Calculated properties

WMoO6 (tungsten molybdenum oxide) [Pc] / r2SCAN+rVV10 / computed bandgap: 2.53 eV